S4SeSr6Te [C2/m] / BEEF-vdW (remark: doubtful: it includes the strain energy of another functional's geometry) / formation energy -2.15 eV per atom